DFT results

We ran rev-vdW-DF2 on ordered Ta<sub>0.5</sub>Nb<sub>0.5</sub>N (Pm, No. 6) (remark: doubtful: it includes the strain energy of another functional's geometry) and found that its formation energy is -1.41 eV per atom. When WMo2S6 (Cm) is calculated with vdW-DF2, the calculated minimum direct energy gap is 0.906 eV.